Computed values

At the LAK on r²SCAN geometries level, an O atom (of a hydroxyl; neighbours Ga at 1.97 Å (which has 4 O), In at 2.24 Å (5 O), Zn at 2.31 Å (5 O); H at 0.966 Å; 0.97 Å from the defect) at interstitial H (charge +1; as a hydroxyl; nearest metals Ga at 2.4 Å, In at 2.6 Å, Zn at 2.8 Å, Ga at 3.2 Å and Zn at 3.3 Å) in amorphous InGaZnO4 of low density (4.75 g/cm³) (remark: such values missed their lab check; a learned potential made the glass) shows a quadrupole coupling C_Q of ¹⁷O of -7.49 MHz and a field-gradient asymmetry η of 0.55.